Calculated properties

Task: estimate the the study of a defect (r2SCAN+rVV10, against HSE06's band edges) result for an interstitial O atom in CdIn4As4S in R3m.
Answer: formation energy of the defect with the Fermi level at mid-gap, under growth conditions that favour it 1.79 eV and midgap interstitial formation energy E_form relative to the elemental phase -0.91 eV

Task: estimate the the study of a defect (r2SCAN, against HSE06's band edges, with one trapped carrier's self-interaction removed) result for O-site Ge in CaO3 in Aea2.
Answer: formation energy of the defect with the Fermi level at mid-gap, under growth conditions that favour it -0.07 eV

Q: What does the study of a defect (r2SCAN, against HSE06's band edges) give for an interstitial Ar atom in ordered Ga1.75Al0.25O3 in P-1?
A: The formation energy of the defect with the Fermi level at mid-gap, under growth conditions that favour it is 6.86 eV and the midgap interstitial formation energy E_form relative to the elemental phase is 6.86 eV.

Task: estimate the the study of a defect (r2SCAN, against HSE06's band edges) result for an interstitial H atom in TlAgS in Pnma.
Answer: formation energy of the defect with the Fermi level at mid-gap, under growth conditions that favour it 1.04 eV

Task: estimate the the study of a defect (r2SCAN+rVV10, against HSE06's band edges) result for P on Se's site in Sb16Se21S3 in P-1.
Answer: formation energy of the defect with the Fermi level at mid-gap, under growth conditions that favour it 0.62 eV

Task: estimate the the study of a defect (r2SCAN, against HSE06's band edges, with one trapped carrier's self-interaction removed) result for Pb on Ti's site in Sr4Ti3O10 in I4/mmm.
Answer: formation energy of the defect with the Fermi level at mid-gap, under growth conditions that favour it 1.21 eV

Task: estimate the the study of a defect (r2SCAN+rVV10, against HSE06's band edges) result for interstitial F in hexafluoroethane in C2/m.
Answer: formation energy of the defect with the Fermi level at mid-gap, under growth conditions that favour it 3.43 eV and midgap interstitial formation energy E_form relative to the elemental phase 0.89 eV

Q: What does the study of a defect (r2SCAN, against HSE06's band edges) give for N-site Te in pyrite-type SiN2?
A: The formation energy of the defect with the Fermi level at mid-gap, under growth conditions that favour it is 14.36 eV.